Formula; Space group; Theory; Result
SiGe2P4; Fd-3m; DFT-HSE06; calculated VBM–CBM gap 0.00 eV
monoclinic Sn2SrBaSe4; P2/m; WC; ΔHf -1.32 eV per atom